Simulation summary

monoclinic K₂(OH)Br (#11); r²SCAN; average Bader charge of K 0.84 e; average Bader charge of O -1.34 e; average Bader charge of H 0.50 e; average Bader charge of Br -0.83 e
orthorhombic PrZn₃ (#62); r²SCAN; average Bader charge of Pr 1.38 e; average Bader charge of Zn -0.46 e